Simulation summary

Crystal	Space group	Case	Functional	Theoretical Eg [eV]
LiH3O2	C2/m	-1.5% biaxial strain in the (001) plane	HSE06+D3	6.9